DFT results

According to PBEsol, MnTiVO4 [No. 8] (biaxial ε_∥ = -0.8%, (010) plane) has a lattice constant a of 10.28 Å, a lattice constant b of 2.945 Å, a lattice constant c of 5.273 Å, a density of 5.114 g/cm³, a mean distance to the nearest neighbour of 1.976 Å and a shortest distance from O to its first shell of neighbours of 1.966 Å. According to PBEsol, Fe3CoPtNi7 [Pmmm] (-0.5% biaxial strain in the (001) plane) has a lattice constant a of 3.512 Å, a lattice constant b of 3.554 Å, a lattice constant c of 10.60 Å, a density of 10.45 g/cm³, a mean distance to the nearest neighbour of 2.465 Å and a shortest distance from Fe to its first shell of neighbours of 2.456 Å. At the r2SCAN+D3(BJ) level, C2H5N7O4 [No. 14] shows a lattice constant a of 7.797 Å, a lattice constant b of 9.796 Å, a density of 1.924 g/cm³, a mean distance to the nearest neighbour of 1.179 Å, a β of the conventional cell of 91.49 ° and a shortest distance from N to its first shell of neighbours of 1.023 Å. According to r2SCAN, LiScPdGe [No. 215] (biaxial ε_∥ = -1%, (111) plane) has a lattice constant a of 6.373 Å, a density of 5.929 g/cm³, a mean distance to the nearest neighbour of 2.631 Å and a strain normal to the (111) plane of 1.018 %.